Simulation summary

[ωB97X-D3(BJ)] the transition state of the gas-phase protolysis GeH4 + HBr → GeH3Br + H2, singlet path: magnitude of the imaginary vibrational frequency = 915 cm⁻¹, r(Ge–H) for the extra bond linking the two reactants = 1.93 Å, Mayer bond order of the additional Ge–H bond between the two reactants = 0.21, Σq_Hirshfeld (atoms of reactant 1) = 0.31 e
[DFT-r2SCAN] amorphous 3:2:1 indium-gallium-zinc oxide, O atom (bonded to 2 In, 1 Ga and 1 Zn; 3.77 Å from the defect) at an O vacancy with one H 2.9 Å away (charge -1; as H on metal; the missing O was bonded to 1 In, 1 Ga and 2 Zn; the metals nearest to the vacant site are Ga at 1.7 Å, In at 1.9 Å, Zn at 2.2 Å, Zn at 2.3 Å and In at 3.6 Å) (remark: not checked against measurements; a learned potential made the glass; it may ionize in a larger cell; metals trap two of the electrons, and in HSE06 such forms are almost never as stable as charge +1; without the cell's charged background, about 0.2 eV higher per unit of positive charge; with the core hole its sign may differ): initial-state O 1s binding energy relative to the average for oxygen in the defect-free film = 0.52 eV, initial-state O 1s core-level binding energy shift relative to the same atom in the defect-free structure = -0.03 eV
[RPBE//r2SCAN+rVV10] a-SiO2 with a surface fluorine concentration of 4.1 at./nm², etch step (*O)SiF3 + HF(g) + NH3(g) → *OH + NH3(g) + SiF4(g) (HF breaking the last Si-O back bond, with NH3 as the proton's relay; once the site has reacted with 2 HF), at the Si that starts bonded to F at 1.56, F at 1.57, F at 1.57 and O at 1.60 Å, whose 1.60 Å bond breaks, 1.45 nm² cell (remark: not checked against measurements; a proton is already shared or passed in the adsorbed state; one patch of a glass that a learned potential made; one site of one small amorphous model; the surface is metastable, as it has a lower form): energy change on co-adsorbing the two unreacted molecules (negative means bound) = -0.78 eV
[TASK on r2SCAN geometries] InGaZnO4 (R3m) with V on 11.1% of the Zn sites (1.4×10²¹ cm⁻³), crystal with Ga and Zn in separate layers, periodic array of neutral dopants, at the undoped r2SCAN lattice, no spin-orbit coupling (remark: the same calculation in HSE06 missed its lab check; the mass is rough, as the band is strongly mixed): conduction-electron optical mass m_opt = 0.551 m_0, bare free-carrier plasmon energy = 1.85 eV